CH3I adspecies on the Al termination of Al3Ti(110); rev-vdW-DF2 (remark: this method missed its lab check on binding energies); harmonic-oscillator adsorption free energy at 10 Pa, 200 °C: 0.65 eV; harmonic-oscillator adsorption free energy at 10 Pa, 300 °C: 0.86 eV; harmonic-oscillator adsorption free energy at 10 Pa, 400 °C: 1.07 eV